formula; symmetry; case; functional; remark; maximum zone-center phonon frequency (no LO-TO splitting) [cm-1]
α-ditantalum carbide; P-3m1; -3.6% biaxial strain in (0001), no Poisson relaxation; PET-MAD-S 1.6 (machine-learned potential); without LO-TO splitting; 670